Calculated properties

- Bi1 Rb1 S2 [R$\bar{3}$m]: full matrix elements in PBEsol, on HSE06's bands full-matrix-element hole mobility 5 cm²/Vs
- B2 S1 Se3 W1 [P3m1]: full matrix elements in PBEsol, on HSE06's bands full-matrix-element hole mobility 300 cm²/Vs
- NaLi2H3 [P-3m1], carriers: holes: full matrix elements in PBEsol, on HSE06's bands full-matrix-element hole mobility 17 cm²/Vs
- gold(I) chloride [Cmme], carriers: holes: full matrix elements in PBEsol, on HSE06's bands full-matrix-element hole mobility 50 cm²/Vs
- Na1 S2 Sc1 [R$\bar{3}$m], carriers: holes: full matrix elements in PBEsol, on HSE06's bands full-matrix-element hole mobility 35 cm²/Vs
- rubidium hydride [Pm$\bar{3}$m], carriers: holes: full matrix elements in PBEsol, on HSE06's bands full-matrix-element hole mobility 140 cm²/Vs
- wurtzite beryllium oxide, carriers: holes: full matrix elements in PBEsol, on HSE06's bands full-matrix-element hole mobility 90 cm²/Vs